First-principles data

Within r2SCAN meta-GGA, the N-B pair (N_i–B_Al) in wurtzite aluminum nitride (charge -1, Cs symmetry, local vibrational mode: the highest of 3, shared by the defect's N and B) is found to have a harmonic vibrational frequency shift on substituting ¹⁰B for the defect's ¹¹B of 20.0 cm⁻¹, a change in harmonic vibrational frequency on ¹⁵N labelling of the ¹⁴N atom of the defect of -20.1 cm⁻¹ and a ¹⁴N → ¹⁵N isotope shift of the harmonic frequency for an N atom 1.49 Å from the defect N atom of -5.4 cm⁻¹.